Simulation summary

PBEsol on r2SCAN geometries gives vacancy-mediated rhodium diffusion in dinickel silicide (Pnma, #62) (on Ni's site, paired with a vacancy of Ni, axes b < a < c) (remark: not checked against measurements; activation energies built on it missed their lab check) a migration barrier (along [010]) of 1.24 eV, a upper bound on the migration barrier (within the (100) plane) of 1.73 eV, a upper bound on the migration barrier (in all three dimensions) of 2.15 eV and a top of the highest hop in which the guest moves (above the lowest guest-vacancy pair) of 1.18 eV.